formula, symmetry, functional, result
Ba2SrTeO6, "C2/m, No. 12", HSE06, theoretical energy band gap 5.42 eV
Ti24N31, Cmmm, r2SCAN, net spin moment 0.00 μB per atom